Calculated properties

V_O in low-density a-InGaZnO₄ (5.53 g/cm³), site-averaged by DFT-HSE06 (remark: a learned potential made the glass; not checked against measurements) → lowest single-hop barrier (charge +2, the vacancy moves) 0.69 eV